Simulation summary

gaseous AsH(NEt2)2, name: bis(diethylamino)arsine
functional: binary-encounter-Bethe (BEB) theory on G0W0 levels//ωB97X-D3(BJ)
remark: this method missed its lab check
maximum of the total ionization cross section σ_ion(E) for electron collisions: 33.6 Å²

a-SiCN:H (21 at.% H, Si₄₆N₃₂C₂₆H₂₈), reaction Si-H + HCl → Si-Cl + H2 of one molecule with one Si-H bond, at one 1.5 Å bond picked as typical, with the attacked Si bonded to H at 1.50, C at 1.78, C at 1.82 and C at 1.97 Å, and the leaving H to 1 Si, at the transition state
functional: r2SCAN+rVV10
remark: the glass is a bond-switching model; other bonds change too
net charge on the attacked Si by Bader partitioning: 2.65 e
net Bader charge on the departing H: -0.10 e
atoms-in-molecules (AIM) net charge of the molecule's chlorine: -0.72 e
Bader charge q(H) of the transferred atom: 0.06 e

a-In-Ga-O (cation ratio In:Ga = 1:5), O atom (neighbours Ga at 1.80 Å (which has 6 O), Ga at 1.82 Å (4 O)), non-defective cell, melt-quench realization 5, spectrum broadened by 1 eV, photon energies calibrated using the experimental ZnO peak
functional: r2SCAN with a full core hole
remark: not checked against measurements; a learned potential made the glass
O K-edge absorption cross section at the 1st of 3 peaks: 0.97 Mb
O K-edge XAS peak cross-section (peak 2 of 3): 0.94 Mb
σ_peak (O K-edge XAS, peak 3 of 3): 0.46 Mb

cubic yttrium sesquioxide (space group Ia-3), F_O–Si_Y, charge 0, on the Y site with 6 O at 2.25 to 2.33 Å, atom: Si with 3 O at 1.70 to 1.71 Å and 3 Y at 2.90 to 3.01 Å, part of the defect
functional: r2SCAN ΔSCF
remark: such values missed their lab check; the frozen core may make Si's shifts 10 to 20% too large
Si 2p core-level binding energy shift relative to substitutional Si on the Y site in charge state +1: -1.72 eV
Si 2p BE shift due to initial-state effects, relative to the Si-on-Y defect at q = +1: -1.22 eV
core-hole screening contribution to the Si 2p binding-energy shift with respect to substitutional Si_Y with charge +1: -0.50 eV

decomposition of Si₃H₈* to SiH₃SiHSiH₃* + H* on Co/Si-terminated CoSi(100) preloaded with 1.9 (Cp)/nm², supercell area of 1.56 nm²
functional: optB88-vdW//rev-vdW-DF2
remark: the same calculation in rev-vdW-DF2 missed its lab check on clean surfaces' barriers; the clean surface's cell may differ in width; the clean surface's value is doubtful
change in apparent activation energy relative to the clean surface, both measured from the gas phase: 0.34 eV

one Cl atom on a suspended h-BN monolayer with a B-centred tetravacancy (the B and its three nearest neighbours removed), permeation TS
functional: RPBE-D3(0) on r2SCAN+rVV10 geometries
remark: bonds of the sheet break open
magnetic moment from the integrated net spin density: 1 μ_B

α-cristobalite SiO2(101) with 4.9 single silanols per nm², band of the O-H stretch of OH bonded to Si (one mode per cell) at the reacting site after the step O-HfI3* + H2O → O-HfI2(OH)* + HI (earlier: HfI4 binds at O-H and loses I as HI), 1.6 nm² cell
functional: rev-vdW-DF2
remark: not checked against measurements; the product may have lower forms
integrated IR absorption intensity per cell, polarised along the surface normal: 2.7 km/mol

Si0.5Ge0.5(100), with OH on each dimer's Si and H on its Ge, on alternate sides of the row, recoil ejection of GeH from the surface, kick along the outward normal to the group GeH as a whole, which has 2 Ge-Ge and 1 Ge-Si bonds to the surface and whose Ge lies 2.09 Å below the highest atom, 1.22 nm² cell at 0 K, one trajectory after a recoil of 8.068 eV, the departing fragment being the kicked atoms with any ligands that hung on them, less any that have broken away
functional: r2SCAN molecular dynamics
total on-site magnetic moment of the departing fragment's atoms at 11.8 fs: 0.00 μ_B
total on-site magnetic moment of the departing fragment's atoms at 23.8 fs: 0.00 μ_B
total on-site magnetic moment of the departing fragment's atoms at 38.8 fs: 0.00 μ_B
total on-site magnetic moment of the departing fragment's atoms at 57.61 fs: 0.00 μ_B
total on-site magnetic moment of the departing fragment's atoms at 81.94 fs: 0.00 μ_B
total on-site magnetic moment of the departing fragment's atoms at 108.11 fs: 0.66 μ_B